Simulation summary

Q: What does r2SCAN with HSE06 band edges give for interstitial H in BaSr2F6 (I4/mmm)?
A: The (+/-) thermodynamic transition level above the valence band edge is 5.40 eV and the (+/-) thermodynamic transition level below the conduction band edge is 3.27 eV.

Task: estimate the PBE0 result for aluminum substituting for indium in bixbyite diindium trioxide (Ia3̄).
Answer: (+/0) thermodynamic transition level above the valence band edge 0.79 eV

Q: What does DD-RSH-CAM give for chlorine substituting for oxygen in beta-diboron trioxide (site 4a at 0 0.25 0.93) (remark: further charges may be stable)?
A: The (+/-) thermodynamic transition level above the valence band edge is 7.87 eV and the (+/-) thermodynamic transition level below the conduction band edge is 5.09 eV.

Q: What does r2SCAN with HSE06 band edges give for magnesium substituting for aluminum in titanite-type CaAlTaO₅?
A: The (0/-) thermodynamic transition level above the valence band edge is 1.22 eV and the (0/-) thermodynamic transition level below the conduction band edge is 4.33 eV.

Q: What does r2SCAN with HSE06 band edges give for magnesium substituting for calcium in CaP₂O₆ (calcium metaphosphate) (Cc) (site 4a at -0.0 0.43 0.51)?
A: The (+/0) thermodynamic transition level above the valence band edge is 1.38 eV, the (+/0) thermodynamic transition level below the conduction band edge is 6.32 eV, the (0/2-) thermodynamic transition level above the valence band edge is 6.18 eV and the (0/2-) thermodynamic transition level below the conduction band edge is 1.52 eV.

Task: estimate the HSE06 result for silicon substituting for hafnium adjacent to lanthanum substituting for zirconium in ordered Hf₀.₅Zr₀.₅O₂ (Pc) (an ordered alloy) (remark: the host may rearrange around La_Zr–Si_Hf(+1); the host may rearrange around La_Zr–Si_Hf(+2)).
Answer: (2+/+) thermodynamic transition level above the valence band edge 0.42 eV and (2+/+) thermodynamic transition level below the conduction band edge 5.16 eV

Q: What does r2SCAN+rVV10 with HSE06 band edges give for an interstitial hydrogen atom in GaGeTe (gallium germanium telluride) (R3̄m)?
A: The (+/-) thermodynamic transition level above the valence band edge is 0.17 eV and the (+/-) thermodynamic transition level below the conduction band edge is 0.72 eV.

Q: What does HSE06 give for lanthanum substituting for mercury in barium mercury selenide BaHgSe₂ (Pmc2₁) (site 2b at 0.5 0.14 0.51) (remark: further charges may be stable)?
A: The (+/0) thermodynamic transition level above the valence band edge is 1.54 eV and the (+/0) thermodynamic transition level below the conduction band edge is 0.02 eV.

Q: What does r2SCAN with HSE06 band edges give for Li on Ca's site in cotunnite-type CaH2 (Pnma)?
A: The (+/-) thermodynamic transition level above the valence band edge is 1.60 eV and the (+/-) thermodynamic transition level below the conduction band edge is 2.46 eV.

Task: estimate the PBE0 result for La on Zr's site next to interstitial F in monoclinic ZrO2 (P21/c) (remark: the host may rearrange around La_Zr–F_i(0)).
Answer: (0/2-) thermodynamic transition level above the valence band edge 2.37 eV

Task: estimate the HSE06 result for magnesium substituting for lithium in LiTaO₃ (lithium metatantalate) (Pnma) (remark: further charges may be stable).
Answer: (+/0) thermodynamic transition level above the valence band edge 4.24 eV and (+/0) thermodynamic transition level below the conduction band edge 0.00 eV

Task: estimate the r2SCAN with HSE06 band edges result for a molybdenum-on-bismuth antisite in bismuth molybdenum oxide Bi₁₀Mo₃O₂₄ (C2) (site 4c at 0.24 0.48 0.81) (remark: From another starting structure this defect rearranged the whole cell, so a lower form exists, its energies are upper limits, and its levels may be wrong).
Answer: (-/2-) thermodynamic transition level above the valence band edge 3.43 eV and (-/2-) thermodynamic transition level below the conduction band edge 0.39 eV

Task: estimate the HSE06 result for Al on Ca's site in Ca3Al2As4 (C2/c) (site 4e at 0 0.1 0.25).
Answer: (+/0) thermodynamic transition level above the valence band edge 0.95 eV, (+/0) thermodynamic transition level below the conduction band edge 0.78 eV, (0/-) thermodynamic transition level above the valence band edge 1.15 eV and (0/-) thermodynamic transition level below the conduction band edge 0.58 eV

Q: What does r2SCAN with HSE06 band edges give for an interstitial hydrogen atom in Li₂HfF₆ (lithium hexafluorohafnate) (P3̄1m)?
A: The (+/-) thermodynamic transition level above the valence band edge is 6.68 eV and the (+/-) thermodynamic transition level below the conduction band edge is 3.22 eV.

Task: estimate the r2SCAN with HSE06 band edges result for carbon substituting for nitrogen in AlN (aluminium nitride) (P4₂/mnm).
Answer: (+/0) thermodynamic transition level above the valence band edge 0.85 eV, (+/0) thermodynamic transition level below the conduction band edge 4.35 eV, (0/-) thermodynamic transition level above the valence band edge 2.02 eV and (0/-) thermodynamic transition level below the conduction band edge 3.18 eV

Task: estimate the HSE06 result for an interstitial hydrogen atom in GeS (germanium(II) sulfide) (P2₁/m) (remark: The perfect crystal gains by a distortion that a defect or a carrier set off in another calculation, so it is probably unstable at 0 K, and these numbers are for the undistorted form).
Answer: (+/0) thermodynamic transition level above the valence band edge 0.47 eV and (+/0) thermodynamic transition level below the conduction band edge 0.00 eV

Q: What does r2SCAN+rVV10 with HSE06 band edges give for an interstitial hydrogen atom in silver magnesium aluminum telluride AgMg₂AlTe₄ (I4̄2m)?
A: The (+/-) thermodynamic transition level above the valence band edge is 1.14 eV and the (+/-) thermodynamic transition level below the conduction band edge is 1.54 eV.

Q: What does HSE06 give for a vacant sulfur site in Ca₂P₂S₆ (P2₁/c) (site 4e at 0.27 0.69 0.95)?
A: The (2+/+) thermodynamic transition level above the valence band edge is 0.49 eV, the (2+/+) thermodynamic transition level below the conduction band edge is 3.74 eV, the (+/0) thermodynamic transition level above the valence band edge is 0.77 eV and the (+/0) thermodynamic transition level below the conduction band edge is 3.46 eV.

In the lab, SiC (4H, P63mc) shows a defect level above the valence band of 220 meV, or 0.22 eV (for Al, acceptor, average level) and a defect level above the valence band of 201 meV, or 0.201 eV (for Al, 298 K, acceptor, cubic site).
Q: What does HSE06 give for aluminum substituting for silicon in 4H-carborundum?
A: The (0/-) thermodynamic transition level above the valence band edge is 0.16 eV and the (0/-) thermodynamic transition level below the conduction band edge is 2.98 eV.

Q: What does HSE06 give for interstitial barium in barium yttrium oxide Ba₂Y₂O₅ (C2/m)?
A: The (2+/+) thermodynamic transition level above the valence band edge is 3.75 eV and the (2+/+) thermodynamic transition level below the conduction band edge is 0.60 eV.

Task: estimate the r2SCAN+rVV10 with HSE06 band edges result for H vacancy in C6H3N2SBr (P-1) (site 2i at 0.16 0.39 0.13) (remark: further charges may be stable).
Answer: (0/-) thermodynamic transition level above the valence band edge 3.01 eV and (0/-) thermodynamic transition level below the conduction band edge 0.23 eV

Q: What does HSE06 give for Zr on La's site in KLaTe2 (R-3m) (remark: further charges may be stable)?
A: The (+/0) thermodynamic transition level above the valence band edge is 1.70 eV and the (+/0) thermodynamic transition level below the conduction band edge is 0.50 eV.

Q: What does DD-RSH-CAM give for a zinc-on-barium antisite in double perovskite Ba₂ZnMoO₆?
A: The (2+/0) thermodynamic transition level above the valence band edge is 1.62 eV, the (2+/0) thermodynamic transition level below the conduction band edge is 2.89 eV, the (0/-) thermodynamic transition level above the valence band edge is 3.96 eV and the (0/-) thermodynamic transition level below the conduction band edge is 0.54 eV.

Q: What does HSE06 give for nitrogen substituting for tellurium in MgGeTe₂ (R3̄m)?
A: The (0/-) thermodynamic transition level above the valence band edge is 0.00 eV and the (0/-) thermodynamic transition level below the conduction band edge is 0.63 eV.

Task: estimate the HSE06 result for an interstitial hydrogen atom in KNa₂YSi₆O₁₅ (Imma).
Answer: (+/-) thermodynamic transition level above the valence band edge 4.63 eV and (+/-) thermodynamic transition level below the conduction band edge 2.08 eV

Task: estimate the r2SCAN with HSE06 band edges result for antimony substituting for germanium in Ge(SO₃)₂ (P2₁/c).
Answer: (+/-) thermodynamic transition level above the valence band edge 3.12 eV and (+/-) thermodynamic transition level below the conduction band edge 1.95 eV

Task: estimate the HSE06 result for nitrogen substituting for oxygen in monoclinic lanthanum monosilicate (site 4e at 0.29 0.07 0.37).
Answer: (0/-) thermodynamic transition level above the valence band edge 1.99 eV and (0/-) thermodynamic transition level below the conduction band edge 4.24 eV

Task: estimate the r2SCAN with HSE06 band edges result for Ir on Si's site in β-Si3N4 (P63/m).
Answer: (2+/+) thermodynamic transition level above the valence band edge 0.10 eV, (2+/+) thermodynamic transition level below the conduction band edge 5.67 eV, (+/0) thermodynamic transition level above the valence band edge 1.79 eV, (+/0) thermodynamic transition level below the conduction band edge 3.98 eV, (0/-) thermodynamic transition level above the valence band edge 2.91 eV and (0/-) thermodynamic transition level below the conduction band edge 2.86 eV

Task: estimate the HSE06 result for Nb vacancy in Nb2Se9 (P-1) (site 2i at 0.41 0.4 0.36) (remark: further charges may be stable).
Answer: (0/-) thermodynamic transition level above the valence band edge 0.75 eV, (0/-) thermodynamic transition level below the conduction band edge 0.73 eV, (-/2-) thermodynamic transition level above the valence band edge 1.11 eV and (-/2-) thermodynamic transition level below the conduction band edge 0.37 eV

Q: What does r2SCAN with HSE06 band edges give for indium substituting for cadmium in Rb₂Cd(SeO₃)₂ (R3̄m)?
A: The (+/-) thermodynamic transition level above the valence band edge is 3.98 eV and the (+/-) thermodynamic transition level below the conduction band edge is 1.46 eV.

Task: estimate the r2SCAN with HSE06 band edges result for a vacant magnesium site in HT-clinoenstatite magnesium metasilicate (site 4e at 0 0.74 0.25).
Answer: (-/2-) thermodynamic transition level above the valence band edge 2.81 eV and (-/2-) thermodynamic transition level below the conduction band edge 3.77 eV

Task: estimate the HSE06 result for neodymium substituting for cadmium in CdZnSi₂P₄ (I4̄) (remark: 4f levels left out).
Answer: (+/0) thermodynamic transition level above the valence band edge 1.86 eV and (+/0) thermodynamic transition level below the conduction band edge 0.27 eV